Calculated properties

[rVV10] InHS in P-1, Sb substituting for S, 1 in 8: substitution energy = 2.32 eV
[MACE-MPA-0 (machine-learned potential)] In3N2P in #44, (100) surface plane, t_film = 7.4 Å: E_surf = 0.74 J/m^2